Calculated properties

Calculations on a nitrogen–titanium defect pair (N_O–Ti_Hf) in HfZrO4 in Pc, #7 (polar orthorhombic phase, Hf and Zr in alternate (001) planes, charge 0, spin 1/2, on the O site with 2 Hf and 1 Zr at a mean 2.11 Å, about C1 symmetry, nucleus: Ti with 1 N at 1.94 Å and 6 O at 2.02 to 2.32 Å, part of the defect, 1.94 Å from the atom with the most spin) with HSE (remark: transition-metal guests' couplings missed their lab check; this charge is never the stable one) yield a principal ⁴⁷Ti hyperfine value (smallest in size) of 3.82 MHz, a principal ⁴⁷Ti hyperfine value (middle in size) of 4.58 MHz, a principal ⁴⁷Ti hyperfine value (largest in size) of 5.29 MHz and a core-polarization part of the isotropic ⁴⁷Ti hyperfine coupling of -1.57 MHz.
Calculations on a vacancy on the oxygen sublattice in rutile (TiO2) (charge 0, spin 1, about C1 symmetry, nucleus: Ti with 6 O at 1.98 to 2.05 Å, 7.52 Å from the atom with the most spin) with HSE (remark: hardly checked against measurements for such a metal; much of the isotropic part may be the PAW potential's error; the orbital term is left out, and may be large) yield a principal ⁴⁷Ti hyperfine value (smallest in size) of 5.72 MHz, a principal ⁴⁷Ti hyperfine value (middle in size) of 10.6 MHz, a principal ⁴⁷Ti hyperfine value (largest in size) of 27.4 MHz and a core-polarization part of the isotropic ⁴⁷Ti hyperfine coupling of 23.0 MHz.